Calculated properties

Crystal; Case; Theory; Remark; net growth per cycle (GPC) of Mo at 200 °C [atoms/nm²]
thermal ALD of Mo on Mo(321) using Cp2MoH2 followed by H2O; doses: 10 Pa for 2 s then 100 Pa for 10 s, with 5 s purges; a mean-field microkinetic model on optB88-vdW//rev-vdW-DF2 (worse than guessing on published processes); "this model missed its lab check; every site acts as a step edge in the model; the precursor already loosens a ligand as it lands; the model has no sink for the precursor's carbon, so any that stays limits growth; saturation is unsure, as dense layers rebuild the surface; no growth of Mo, with solid C favoured; that may be false, as this functional puts deposition too far uphill"; 0.092